First-principles data

With DFT-r2SCAN, we obtain for the 14 O atoms (those within 4 Å of the defect) at an O vacancy holding one H (charge -1; as H on metal; the missing O was bonded to 3 In; nearest metals In at 1.7 Å, In at 1.9 Å, In at 2.2 Å, In at 3.3 Å and In at 3.7 Å) in amorphous In-Zn mixed oxide with a molar In-to-Zn ratio of 2:1 (remark: not checked against measurements; a learned potential made the glass; it may ionize in a larger cell; metals trap two of the electrons, and in HSE06 such forms are almost never as stable as charge +1; without the cell's charged background, about 0.2 eV higher per unit of positive charge) a site-averaged initial-state O 1s CLBE shift relative to the same sites without the defect of -0.03 eV.